crystal & symmetry & system & theory & remark & result \\
\hline
Li2TaSbN4 & C2/m & - & HSE06 & - & calculated bandgap energy 1.80 eV \\
ordered In$_{0.5}$Ga$_{0.5}$N & No. 156 & (11$\bar{2}$0) slab, slab thickness = 10.0 Å & PET-MAD-S 1.6 (machine-learned potential) & - & γ$_{surf}$ 1.39 J/m^2 \\
In2Ga3As3N2 & C2 & - & PBE & doubtful: it includes the strain energy of another functional's geometry & heat of formation -0.12 eV/atom \\
LaMnFeIr2As12 & P-1 & - & PET-OMat-S (machine-learned potential) & - & heat of formation -0.46 eV/atom \\